1. initial complex of SiH$_2$Cl$_2$ with Al(C$_2$H$_5$)$_3$ on the gas-phase ligand-exchange pathway to SiHCl$_2$CH$_2$CH$_3$ + AlH(C$_2$H$_5$)$_2$, spin singlet: PBE0-D3(BJ)//ωB97X-D3(BJ) (remark: not checked against measurements) 298 K enthalpy referenced to the isolated reactants -27.3 kJ mol⁻¹
2. diamond cubic Si (Fd-3m), In on Si's site next to a vacancy of Si, charge 0, spin 1/2, about C2h symmetry, nucleus: Si with 3 Si at 2.35 to 2.38 Å and 1 In at 2.86 Å, with the most spin, mean of 2 alike: HSE06 (remark: sensitive to the k-mesh; the isotropic part lacks core polarization) smallest-magnitude principal value of the ²⁹Si hyperfine tensor -164 MHz, intermediate-magnitude principal value of the ²⁹Si hyperfine tensor -165 MHz, silicon-29 hyperfine interaction along the principal axis of strongest coupling -234 MHz
3. surface step ScHBr$_2$* + H* → ScBr$_2$* + H$_2$* on the Al/Sc-terminated (111) face of Al$_3$Sc: RPBE//rev-vdW-DF2 (remark: this method puts whole depositions too far uphill) energy change of the surface reaction, each species adsorbed on its own 0.37 eV
4. the gas-phase dissociative electron attachment e⁻ + IrO2H → IrO2⁻ + H: ωB97M-V//ωB97X-D3(BJ) (remark: not checked against measurements) thermodynamic energy threshold E$_{thr}$ at 0 K -0.10 eV
5. gaseous SiCpF⁻, doublet, rearranged, anion of: (cyclopentadienyl)fluorosilicon: ωB97X-D3(BJ) (remark: the ion is at best metastable) zero-point energy correction 2.303 eV
6. initially bare Mo(100), after adsorbing 5.1 N per nm², reaction 1/2 N2(g) → N(surface), 0.79 nm² cell: rev-vdW-DF2//r2SCAN+rVV10 (remark: r2SCAN+rVV10 missed its lab check; r2SCAN+rVV10's magnetism here may be an artefact) average ΔE of reaction over the coverage range from zero to the present coverage -2.58 eV, mean reaction energy between 2.5 nm⁻² and this coverage -2.64 eV
7. the gas-phase reaction Al(NH2)3 → Al(NH2)2 + NH2: PBE0-D3(BJ) (remark: a structure keeps a stray imaginary mode) Al-N bond distance to the departing ligand in the reactant complex 1.771 Å, total Wiberg-Mayer bond index to the leaving ligand 0.87, relaxed force constant of the breaking bond 386 N/m, q$_{Bader}$(leaving ligand) in the reactant -0.82 e, electronic bond dissociation energy without fragment relaxation 445 kJ mol⁻¹
8. TiAl (P4/mmm, #123), P bound to the Al vacancy, P adjacent to 8 Ti and 4 Al, including the cost of creating the Al vacancy, relative to gas-phase P2 and pure aluminum: r2SCAN+rVV10 on rescaled r2SCAN geometries (remark: not checked against measurements; run without spin, though r2SCAN would give the crystal moments) E$_{sol}$ (no ZPE) -1.68 eV, solution energy with zero-point vibrational energy (ZPVE) evaluated at the r2SCAN level -1.67 eV